decomposition of surface-bound CH3N(CH)CH2 to surface-bound CH3N(C)CH2 and hydrogen adatom on Ir(111) by r2SCAN+rVV10//rev-vdW-DF2 (remark: not checked against measurements) → reaction energy (each species adsorbed separately) -0.03 eV
pseudomorphic Nb on Fe(100) by RPBE (remark: the same calculation in r2SCAN+rVV10 missed its lab check on wetting) → energy per atom to add monolayer 1 from the unstrained bulk metal (negative if it wets) 0.04 eV, energy per atom to add monolayer 2 from the unstrained bulk metal 0.17 eV, energy per atom to add monolayer 3 from the unstrained bulk metal 0.18 eV, change in surface energy from the first monolayer, against the bulk metal 0.08 J/m², binding energy per atom of the first monolayer against free atoms (positive if bound) 6.34 eV, energy per atom to bury the first monolayer under the substrate's top layer 0.17 eV
dissociation of gaseous Nb(SiH3)F4 into NbF4 and SiH3 by ωB97M-V//ωB97X-D3(BJ) (remark: not checked against measurements) → bond dissociation energy at 0 K 1.75 eV
the gas-phase dissociative electron attachment e⁻ + SiH2(SH) → SiH(SH) + H⁻ by r2SCAN-D4//ωB97X-D3(BJ) (remark: not checked against measurements) → thermochemical threshold energy at 0 K 1.80 eV
zircon-type HfSiO4, vacancy on the hafnium sublattice, charge 0, atom: O with 1 O at 1.49 Å and 1 Si at 1.70 Å, 1.9 Å from the defect by HSE06 ΔSCF on r2SCAN geometries (remark: such values missed their lab check) → core-level O 1s binding-energy shift (relative to the perfect crystal) 2.07 eV
Ru(0001) (bare) vs. β-Si3N4(0001) (OH: 6.0 nm⁻², NH: 6.0 nm⁻²), initial uptake of tricarbonyl(trimethylenemethane)ruthenium after the inhibitor butanal (100 Pa; a full layer wherever it stays), precursor pressure of 10 Pa by transition-state theory on rev-vdW-DF2//r2SCAN+rVV10 (no better than guessing on published processes) (remark: this method missed its lab check on sticking probabilities; first steps on ideal surfaces, not a film's selectivity; the slab has a lower form; this approach missed its lab check on selectivity; uptake on Ru(0001) may be too high; uptake on hydroxylated Si3N4 may be too low) → log10 of the uptake rate on Ru(0001) over that on hydroxylated Si3N4 (150 °C) 2.4
β-Si3N4(0001) surface with 6.0 NH2 and 6.0 NH groups per nm², C atom (in C6H18HfN3; bonded to 3 H and N; one of 6 alike) of the adsorbed product of the step N-H* + HfCp(NMe2)3 → N-Hf(NMe2)3* + CpH, surface concentration Γ = 0.67 nm⁻² by r2SCAN ΔSCF on r2SCAN+rVV10 geometries (remark: not checked against measurements; the product may have lower forms) → core-level C 1s binding-energy shift (relative to C bonded to 3 H and N in gaseous HfCp(NMe2)3) -1.54 eV, initial-state part of the C 1s shift (relative to C bonded to 3 H and N in gaseous HfCp(NMe2)3) -0.79 eV, final-state (screening) part of the C 1s shift (relative to C bonded to 3 H and N in gaseous HfCp(NMe2)3) -0.75 eV
surface reaction cyclo[C(CH2CH3)CH2CH2CHCHCH](ads) → cyclo[C(CH2CH3)CH2CHCHCHCH](ads) + H(ads) on Mo(111) by optB88-vdW//rev-vdW-DF2 (remark: not checked against measurements) → reaction energy (each species adsorbed separately) -0.21 eV
monoclinic P21/c Hf0.5Zr0.5O2 doped with 6.25% Ce on the cation sites, +1% biaxial strain relative to the polar phase's (001) plane, lowest-energy orientation for this phase, one Hf15Zr15Ce2O64 SQS cell by DFT-r2SCAN (remark: not checked against measurements) → mean static permittivity (at fixed strain) 20.6, static permittivity normal to the film (at fixed strain, with its long axis along the film's normal and its twofold axis in the film's plane) 17.2, mean optical permittivity 4.86, lowest principal static permittivity (at fixed strain) 16.9, middle principal static permittivity (at fixed strain) 22.2, highest principal static permittivity (at fixed strain) 22.6
(0001) surface of wurtzite CoO bearing 5.7 bridging OH groups per square nanometre, representing cobalt native oxide, reaction [C4H9S]* + Ru(EtCp)2 → EtCp* + [C4H9S]Ru(EtCp) (Ru(EtCp)2 = bis(ethylcyclopentadienyl)ruthenium) at a full inhibitor layer of butanethiol (bound by BuSH + OH* → C4H9S* + H2O; 5.7 per nm²), less one molecule per cell,, in-plane cell area 1.40 nm² by rev-vdW-DF2//r2SCAN+rVV10 (remark: not checked against measurements; from a constrained structure, not a true saddle; its electronic state is in doubt; this method nearly closes the oxide's gap) → transition-state energy (relative to the separated reactants) 5.95 eV, activation barrier (from the adsorbed state) 6.47 eV
a-InGaZnO4, O atom (neighbours Ga at 1.91 Å (which has 4 O), Ga at 1.98 Å (4 O), Zn at 2.15 Å (4 O), In at 2.20 Å (5 O); 3.62 Å from the defect) at an O vacancy holding one H (charge +1; as H on metal; the missing O was bonded to 1 In, 1 Ga and 2 Zn; nearest metals Ga at 1.9 Å, Zn at 2.3 Å, Zn at 2.4 Å, In at 2.5 Å and Zn at 3.2 Å) by LAK on r2SCAN geometries (remark: such values missed their lab check; a learned potential made the glass) → quadrupole coupling C_Q of ¹⁷O -2.80 MHz, field-gradient asymmetry η 0.89
amorphous Al2O3/amorphous SiO2 heterostructure, O atom (bonded to 3 Al at 1.78 to 1.94 Å; 3.5 Å from the defect's centre; 3.7 Å into the amorphous Al2O3 from the interface) at an O vacancy (charge 0; 4.4 Å into the amorphous Al2O3 from the interface) in a stack by HSE06 ΔSCF (remark: atoms' shifts narrowly missed their lab check; one small model of the interface; includes a wider rearrangement of the stack; atoms move off their sites) → core-level O 1s binding-energy shift (relative to the same atom without the defect) 0.16 eV
clean InP(110) slab, Cl atom (in Cl3Hf; bonded to Hf; Cl-Hf 2.28 Å) of the adsorbed product of the step HfCl4 → HfCl3* + Cl*, surface concentration Γ = 0.68 nm⁻² by r2SCAN+rVV10 (remark: the product may have lower forms) → height above the adsorbate-free surface's top heavy atom 3.5 Å
fluorinated bixbyite In2O3(111), with 3.4 F per nm², reaction In(hfac)* + 2 F* → In vacancy + InF2(hfac)(g) at a top In atom (originally bonded to 3 O and 3 F), 1.78 nm² cell by r2SCAN+rVV10 (remark: not checked against measurements; a state may be metastable) → desorption energy of the etch product 5.87 eV
hydroxylated α-Al2O3(0001), with 15.3 bridging OH per nm², Ti atom (bonded to 4 O, and to O of the surface) of intact adsorbed Ti(OiPr)4, coverage 0.73 per nm² by HSE06 ΔSCF on r2SCAN+rVV10 geometries (remark: its lab check passed, but had no case like this; its calibration, in a metal, may not carry over; less sure, as electrons probably drifted into a level that the hole pulls down; less sure for a transition metal in a compound) → core-level Ti 2p3/2 binding energy (from the vacuum level of the adsorbate-free surface, calibrated to one measured line) 462.24 eV
gaseous SiH(NMe2)2, name: bis(dimethylamido)hydridosilicon by PBE0-D3(BJ)//ωB97X-D3(BJ) (remark: not checked against measurements) → vertical ionization energy 6.69 eV, adiabatic ionization energy 5.51 eV, vertical electron affinity 0.15 eV, adiabatic electron affinity 0.92 eV, anion vertical detachment energy 1.81 eV
decomposition of adsorbed SiH3OC(CF3)(CHC(CF3)(O)) to adsorbed hfac and SiH3 on Rh(111), hfac: hexafluoroacetylacetonate by RPBE//rev-vdW-DF2 (remark: it probably has a faster way to split; only an estimate, as no saddle converged; a reactant or product has no intact minimum) → energy of the transition state relative to the gas-phase reactant 0.46 eV
gas-phase reaction of RhCl(PF3) with SiH2Cl2 giving the oxidative-addition product Rh(SiH2Cl)Cl2(PF3) by CCSD(T)//ωB97X-D3(BJ) (remark: the same calculation in ωB97M-V missed its lab check on transition metals' reaction enthalpies) → reaction enthalpy at 298 K -118.5 kJ/mol
amorphous SiO2 with 4.1 OH per nm², C atom (in C4H11O2Si; bonded to 3 H and C) of the adsorbed product of the step O-Si(nPr)(OMe)2* + H2O → O-Si(nPr)(OH)(OMe)* + MeOH (earlier: Si(nPr)(OMe)3 binds at O-H and loses OMe as MeOH), coverage 0.69 per nm² by HSE06 ΔSCF on r2SCAN+rVV10 geometries (remark: its lab check passed, but had no case like this; one small patch, and a learned potential made the glass; the surface is metastable, as it has a lower form; the product may have lower forms) → core-level C 1s binding energy (from the vacuum level of the adsorbate-free surface, calibrated to one measured line) 289.80 eV
borophosphosilicate glass (BPSG) with 3 B and 2 P atoms per 14 Si atoms (Si28B6P4O75 cell), reaction P=O + NH3 → P(NH2)-OH of one molecule with one P=O bond, attack on P at one representative 1.45 Å double bond whose O is attached to 1 P, with P–O distances of 1.45, 1.57, 1.57 and 1.60 Å around the attacked atom by PBE0-D3(BJ) on r2SCAN+rVV10 geometries (remark: the same calculation in r2SCAN+rVV10 missed its lab check on reaction energies; the glass is a bond-switching model) → reaction energy (from the free gas and the empty glass, negative if favourable) 0.68 eV
reaction CpH* → (Cp)* + H* on Si-terminated TiSi(210) (axes b < c < a) by rev-vdW-DF2 (remark: not checked against measurements) → reaction energy (each species adsorbed separately) -0.67 eV
Ta- and N-doped o-ZrO2 (Pca2₁), Ta on 3.12% of cation sites and N on 1.56% of anion sites, no applied stress, one SQS realization with cell contents Zr31TaO63N by HSE06 on r2SCAN+rVV10 geometries (remark: not checked against measurements) → theoretical band gap (counting any defect levels) 4.9 eV
isolated system of two neutral silicon atoms, energy: CM frame, scattering: classical, potential: repulsive part, state: lowest found by scalar-relativistic MP2 (remark: not checked against measurements) → momentum-transfer cross section (at 100 eV) 2.72 Å², momentum-transfer cross section (at 300 eV) 1.46 Å², momentum-transfer cross section (at 1000 eV) 0.677 Å², momentum-transfer cross section (at 3000 eV) 0.268 Å²
the reaction CH2C* → CH2* + C* on Al/Ni-terminated NiAl(110) by rev-vdW-DF2 → C-C distance in the transition state (breaking bond) 2.12 Å, magnitude of the transition state's imaginary frequency (rigid slab) 373 cm-1, net Bader charge on the adsorbate in the transition state -2.18 e, zero-point correction to the forward barrier -0.08 eV